HSE06 on HSE06+D3(BJ) geometries predicts that an S atom (bonded to 3 Mo at 2.37 to 2.38 Å; 2.8 Å from the defect's centre; 1.5 Å into the monolayer MoS2 from the interface) at an S vacancy with added 2 F (charge -1; spin moment 1 μB; 0.7 Å into the monolayer MoS2 from the interface) in a stack of amorphous SiO2 on monolayer MoS2 (remark: one small model of the interface; includes a wider rearrangement of the stack; atoms move off their sites) has a q_S (IAO, ground state) of -0.12 e.